compound  space group  case  functional  remark  result
Pt_Rh in RhSi(011) (structure type MnP, Si termination, depth 0.8 Å)  -  axes b < a < c  RPBE on rescaled rev-vdW-DF2 geometries  the same calculation in rev-vdW-DF2 missed its lab check on pure metals  reaction energy ΔE for host + Pt(s) → Pt-substituted host + Rh(s) -0.10 eV; segregation energy ΔE_seg referenced to a like site 3.3 Å beneath the surface (negative values favour this site) -0.22 eV
wurtzite Al0.75Sc0.25N with Y on 8.33% of the cation sites  -  (0001) film at +2% biaxial strain, one quasi-random Al32Sc12Y4N48 cell, lowest unconstrained path found for polarization reversal in 48 formula units  HSE06 on r2SCAN+rVV10 geometries  -  calculated energy band gap (at the transition state) 3.7 eV
EI fragmentation FeI + e⁻ → I⁺ + Fe + 2e⁻ in the gas phase  -  -  PBE0-D3(BJ)//ωB97X-D3(BJ)  not checked against measurements; includes a large, rough spin-orbit shift; a ground state's spin is unsure  thermochemical threshold at 0 K 12.78 eV
gas-phase DEA reaction CClI2 + e⁻ → CClI⁻ + I  -  -  r2SCAN-D4//ωB97X-D3(BJ)  not checked against measurements  thermochemical threshold at 0 K -0.22 eV
a-In–Ga–Zn–O with cation ratio In:Ga:Zn = 3:1:2  -  O atom (bonded to 2 In and 2 Zn; 3.52 Å from the defect) at interstitial H (charge -1; as H on metal; nearest metals In at 1.8 Å, In at 2.0 Å, In at 2.8 Å, In at 3.0 Å and In at 3.4 Å)  LAK on r2SCAN geometries  such values missed their lab check; a learned potential made the glass; usually not the lowest form at this charge; includes a lasting rearrangement of the glass  ¹⁷O QCC (C_Q) -1.53 MHz
the reaction CH3CH2OH* → CH2CH2OH* + H* on Co(0001)  -  -  RPBE//rev-vdW-DF2  not checked against measurements  Δ_rE for separately adsorbed species 0.55 eV
aluminum substituting for nickel at the Σ5 (310)[001] symmetric tilt grain boundary in fluorite NiSi2  -  one solute atom per 0.92 nm²  DFT (r2SCAN)  not checked against measurements  E_seg at the most stable segregation site, relative to a substitutional site in bulk NiSi2 (negative if bound) -2.14 eV
Gd-Nb co-doped m-Hf0.5Zr0.5O2 (P21/c), 12.5 cat% Gd and 12.5 cat% Nb  -  stress-free, one quasi-random Hf12Zr12Gd4Nb4O64 cell  DFT (r2SCAN)  -  mean static dielectric constant at fixed strain 21.0; minimum principal value of the static relative permittivity tensor at fixed strain 16.8; intermediate principal clamped static permittivity ε^S 22.0; highest principal static k value at fixed strain 24.2
W(110) (bare) against a-Si3N4 terminated by NH2 at 4.3 per nm² and NH at 4.3 per nm²  -  initial uptake of HfCl4 after the inhibitor thiophene (100 Pa; a layer with a one-molecule gap in each cell wherever it stays), precursor at 10 Pa  transition-state theory on optB88-vdW//r2SCAN+rVV10 (no better than guessing on published processes)  r2SCAN+rVV10 missed its lab check on sticking probabilities; first steps on ideal surfaces, not a film's selectivity; one patch of a glass that a learned potential made; the limits are for a further step that takes 1 s or no time; the slab has a lower form; this approach missed its lab check on selectivity; uptake on Si3N4 may be too high; uptake on W(110) may be too high  log10 uptake-rate ratio, W(110) over Si3N4, at 350 °C (lower bound) -3.6; upper estimate of log10 of the uptake rate on W(110) relative to Si3N4 at 350 °C 0.0
bare TiN(100) surface  -  reaction WCl5 → WCl4* + Cl* at a full inhibitor layer of acetic acid (bound by AcOH → C2H3O2* + ½ H2; 5.6 per nm²), 1.78 nm² cell  rev-vdW-DF2//r2SCAN+rVV10  not checked against measurements; a product has no bond to the surface, and might desorb  reaction energy with the products still adsorbed, referenced to the separated reactants 1.54 eV
Al(CH3)* + H* → Al* + CH4* on the Rh(211) surface  -  -  rev-vdW-DF2  this method puts whole depositions too far uphill  Δ_rE for separately adsorbed species 0.18 eV
clean Cu(111) surface  -  surface Cu atom (bonded to 9 Cu, and to Ge of the adsorbate; 0.1 Å below the adsorbate-free surface's top heavy atom) beside reacted GeBr4 (split into Br2Ge (on Cu) and 2 × Br (on Cu)), coverage 1.14 per nm²  r2SCAN+rVV10  other products may be lower  min. Cu-Cu bond distance 2.45 Å; maximum Cu–Cu bond length 2.52 Å; length of the Cu-Ge bond to the adsorbed species 2.37 Å
ordered Hf0.5Zr0.5O2  Pc  C_{O}-N_{O}, polar orthorhombic phase, Hf and Zr in alternate (001) planes, charge -1, on the O site with 2 Hf at 2.12 to 2.24 Å and 2 Zr at 2.15 to 2.26 Å and the O site with 2 Zr at 2.04 to 2.16 Å and 1 Hf at 2.13 Å, atom: C with 1 N at 1.52 Å, 4 Zr at 2.21 to 2.88 Å and 2 Hf at 2.31 to 2.90 Å, part of the defect  PBEsol ΔSCF on r2SCAN geometries  such values missed their lab check  C 1s core-level shift with respect to C_O in the -2 charge state 2.25 eV
6 Ir atoms clustered on an α-cristobalite SiO2(101) surface having 4.9 single surface hydroxyls (one OH per Si) per nm²  -  lowest form found, unreacted with the surface  rev-vdW-DF2  the same calculation in r2SCAN+rVV10 missed its lab check; may include a change of the surface itself; rests on an intact structure that is metastable against reacting with the surface; a cluster changed between flat and heaped in this method; the flat form isn't level  E_b/n relative to isolated adatoms (positive = attractive) 3.08 eV; detachment energy of one atom to an isolated adatom 4.61 eV; excess energy per atom relative to the bulk metal 3.10 eV; E_bind per atom, free-atom reference (positive = stable) 4.61 eV; energy cost of dividing into two surface-bound clusters with 4 and 2 atoms 4.69 eV; energy cost of dividing into two surface-bound clusters with 3 and 3 atoms 5.48 eV
B_Si defect 2.1 Å beneath the Sc-terminated (010) surface of ScSi  -  axes c < a < b  rev-vdW-DF2  run without spin, though it may be magnetic  h_B above the clean-surface top atomic plane -1.87 Å; B displacement from the ideal lattice site 0.21 Å; shortest B–Si distance 2.18 Å; Bader effective charge of B -1.65 e; maximum displacement of the host atoms 0.19 Å
cubic BN  -  Na_{i} center  r2SCAN with HSE06 band edges  the carriers may be the host's own; a lower state may be missing; a further charge may be stable  maximum stable charge state, q_max 1 e; lowest stable defect charge state 0.00 e
distorted cubic TaN(100) without adsorbates  -  surface Ta atom (bonded to 5 N, and to O of the adsorbate; 0.1 Å below the adsorbate-free surface's top heavy atom; Ta-N 1.96 to 2.35 Å, Ta-adsorbate O 1.94 Å) beside reacted O3 (split into 3 × O (on Ta)), coverage 0.65 per nm²  r2SCAN ΔSCF on r2SCAN+rVV10 geometries  its lab check passed, but had no case like this; the thin slab distorts; the surface is metastable, as it has a lower form; the slab is probably too thin, so it may be 0.4 eV off; other products may be lower  tantalum 4f7/2 core-electron binding energy shift (ΔCEBE) from the same level in the substrate 0.53 eV; initial-state Ta 4f7/2 chemical shift referenced to the substrate signal 0.35 eV; final-state (screening) contribution to the Ta 4f7/2 binding energy shift from the substrate line 0.18 eV
zinc-blende InP  F-43m  Fe on In's site  r2SCAN+rVV10  -  Bader charge of the Fe atom in charge state 0 0.96 e; Bader charge of the Fe atom in charge state -1 0.84 e
Ir(CH2CHCCH2) adsorbed on the Ir(211) surface  -  -  RPBE//rev-vdW-DF2  the same calculation in rev-vdW-DF2 missed its lab check  formation energy relative to Ir(s), CH4(g) and H2(g) 4.24 eV
the gas-phase dissociative electron attachment e⁻ + HfF3(NMe2) → HfF2(NMe2)⁻ + F  -  -  B2GP-PLYP-D3(BJ)//ωB97X-D3(BJ)  not checked against measurements  thermochemical threshold at 0 K 6.13 eV
hydroxylated α-Al2O3 (0001) facet with bridge-bonded OH at a surface concentration of 15.3/nm²  -  O atom (in F4HMoO; bonded to H and Mo; accepting 2 H bonds from O) of the adsorbed product of the step O-MoF5* + H2O → O-MoF4(OH)* + HF (earlier: MoF6 binds at O-H and loses F as HF), coverage 0.73 per nm²  r2SCAN ΔSCF on r2SCAN+rVV10 geometries  not checked against measurements; the product may have lower forms  initial-state O 1s chemical shift referenced to O bonded to 2 H atoms in the free H2O molecule 0.29 eV
zincite (ZnO)  -  N_{O}-N_{O}, charge +1, spin 1/2, about C1 symmetry, nucleus: Zn with 3 O at 1.95 to 2.00 Å and 1 Zn at 2.57 Å, 5.25 Å from the atom with the most spin  hybrid DFT (HSE06)  this charge is never the stable one  C_Q(⁶⁷Zn) 12.5 MHz; asymmetry parameter η 0.62; net spin within the atom's Voronoi cell 0.021 electrons; s-projected spin magnetization within the atom's PAW sphere 0.007 electrons; atomic p spin population ρ_p (PAW sphere) 0.005 electrons
isolated neutral Li–Ag atom pair  -  lowest electronic state found, classical scattering by the repulsive part of the potential, by centre-of-mass energy  scalar-relativistic Hartree-Fock  not checked against measurements  momentum-transfer cross section at 100 eV 2.05 Å²; momentum-transfer cross section at 300 eV 1.05 Å²; momentum-transfer cross section at 1000 eV 0.456 Å²; momentum-transfer cross section at 3000 eV 0.183 Å²
the transition state of the gas-phase reaction H2O + cyclo[OSiH2OSiH2] → HOSiH2OSiH2OH  -  singlet path; second reactant: a molecular model of a siloxane ring of two Si; surface modeled: silica  ωB97X-D3(BJ)  -  r(H–O) for the bond being broken 1.08 Å; Mayer bond index of the breaking H···O bond 0.68; r(Si–O) for the bond being broken 2.00 Å; Mayer bond index of the breaking Si···O bond 0.59; H···O separation in the nascent bond 1.39 Å; Mayer bond index for the forming H-O bond 0.27